The (101) surface of Zr2Si (I4/mcm) (8.2 Å film) was studied in DFT-PBEsol, where its density of states within about 0.2 eV of the Fermi level equals 0.885 states/eV per atom.

A (11-20)-oriented surface of WC-type tantalum carbide (P-6m2) (film thickness 7.6 Å) was studied in DFT-PBE (remark: doubtful), where its density of states within about 0.2 eV of the Fermi level equals 0.364 states/eV per atom.

chalcopyrite AGSe (I-42d) was studied in DFT-PBE, where its lattice constant a equals 6.050 Å and its lattice constant c equals 11.30 Å. Measurements on it find a = 5.992 Å.

A slab cut parallel to the (111) plane of Ga3Lu (~10 Å thick) was studied in LDA (VWN) (remark: doubtful), where its density of states within about 0.2 eV of the Fermi level equals 0.457 states/eV per atom.

Within DFT-PBE, an isolated sheet of Ga4In2S5Se is found to have an electron affinity of 4.41 eV.

Au substituting for Pd in SrPd2Ge2 (I4/mmm) (1 in 10) was studied in DFT-PBEsol, where its substitution energy equals 0.54 eV.

The (11-20) surface of CSi7 (R3m) (3.7 Å film) was studied in DFT-PBEsol, where its mean distance to the nearest neighbour equals 2.101 Å, its distance between the film's outermost nuclei equals 2.582 Å and its shortest distance between two atoms equals 1.805 Å.

Within r2SCAN+D4, a neutral Cs vacancy in CsGaS2-mC16 (C2/c) (32-atom cell) is found to have a computed widest gap near the Fermi level of 3.746 eV and a computed gap between filled and empty levels of 0.000 eV.